First-principles data

We ran PBE0-D3(BJ) on r2SCAN+rVV10 geometries on the reaction Si-O + H2O → Si-OH + H-O of one molecule with one Si-O bond in glassy TiSi2O6 (Si–O scission at a site chosen as representative, 1.61 Å bond, target Si bound to 4 O, leaving-group O shared by 1 Si and 1 Ti with a bridging angle of 139°) (remark: not checked against measurements; a learned potential made the glass; other bonds change too; the search is unsure in glasses with a metal; counted from a lower form of the glass) and found that its energy of the molecule beside the bond before it reacts (relative to the free gas and the empty glass) is -0.47 eV. When the reaction Si-O + CH3OH → Si-OCH3 + H-O of one molecule with one Si-O bond in carbon-doped oxide (SiCOH) with one CH3 per Si (amorphous Si22C22O33H66 model) (one site picked for a low-lying TS, d(Si–O) = 1.64 Å, ∠Si–O–Si = 127°, attacked Si bound to 3 O + 1 C, leaving O to 2 Si) is calculated with PBE0-D3(BJ) on r2SCAN+rVV10 geometries (remark: not checked against measurements; the glass is a bond-switching model), the energy of the molecule beside the bond before it reacts (relative to the free gas and the empty glass) is -0.54 eV. When the reaction Hf-O + H2 → Hf-H + H-O of one molecule with one Hf-O bond in glassy Hf2Si2O5N2 (local environment of one bond selected as typical: 2.17 Å long, 6 O and 1 N on the attacked Hf, 1 Si and 2 Hf on the outgoing O, whose other bonds lie at 98° and 121° to it) is calculated with r2SCAN+rVV10 (remark: not checked against measurements; a learned potential made the glass; the search is unsure in glasses with a metal), the energy of the molecule beside the bond before it reacts (relative to the free gas and the empty glass) is 0.27 eV. When the reaction In-O + H2 → In-H + H-O of one molecule with one In-O bond in glassy In2O3 (for one 2.23 Å In–O linkage taken as typical, its attacked In having 6 bonds to O and its outgoing O bridging 4 In at 101°, 103° and 114° to the linkage) is calculated with r2SCAN+rVV10 (remark: not checked against measurements; a learned potential made the glass; other bonds change too; the search is unsure in glasses with a metal), the energy of the molecule beside the bond before it reacts (relative to the free gas and the empty glass) is 1.19 eV.